Computed values

DFT (r2SCAN) predicts that Nb2TaMo5W in Cm has an average distance d$_{avg}$ from Mo to the 8 nearest atoms of 2.763 Å.